r²SCAN+rVV10 predicts that a Hf atom (in Cl2HHfS; bonded to 2 Cl and S, and to 2 O of the surface) of the adsorbed product of the step O-HfCl3* + H2S → O-HfCl2(SH)* + HCl (earlier: HfCl4 binds at O-H and loses Cl as HCl) on (101) surface of α-cristobalite SiO₂ with a single-silanol density of 4.9 nm⁻² (surface concentration Γ = 0.61 nm⁻²) (remark: the product may have lower forms) has a shortest bond length Hf-Cl of 2.32 Å, a longest bond length Hf-Cl of 2.37 Å, a bond length Hf-S of 2.48 Å, a shortest bond length Hf-O (to the surface) of 1.92 Å, a longest bond length Hf-O (to the surface) of 2.35 Å and a height above the adsorbate-free surface's top heavy atom of 1.3 Å.